r2SCAN run on near-interface Ga dangling bond (three N neighbours) with an extra H, Al2SiO5 on GaN(0001), 0.8 Å into the GaN from interface 1, the Ga face, (0001), of GaN against Al2SiO5 (remark: one site in one model; a lower structure may be missing; a form with H as a separate proton is probably lower; not checked against measurements) finished: Eb (>0 bound) vs. interstitial H at 5.1 Å in GaN, EF = E_VBM(GaN) = -1.47 eV
HSE06 run on V_Ga + H near the Al2O3/GaN(0001) interface, 0.8 Å from the Al2O3/Ga-face GaN(0001) interface (interface 1), on the GaN side (remark: one site in one model; includes a wider rearrangement of the stack; not checked against measurements) finished: binding energy (bound if positive) versus interstitial H at a depth of 5.1 Å in GaN, Fermi energy at the CBM of GaN = 3.30 eV